DFT results

a-SiO2 (4.1 OH/nm²), reaction O-H* + O-SnMe(NMe2)2* → (O)2SnMe(NMe2)* + HNMe2 (later ligand exchange; following O-H* + SnMe(NMe2)3 → O-SnMe(NMe2)2* + HNMe2; the grafted Sn is bonded to one O of the surface), 1.45 nm² supercell by r2SCAN+rVV10 (remark: one patch of a glass that a learned potential made; charges from the smooth valence density) → q_Bader(reacting O) at the TS -1.49 e, q_Bader(reacting H) at the TS 0.58 e, q_Bader(reacting Sn) at the TS 2.02 e, q_Bader(reacting N) at the TS -1.24 e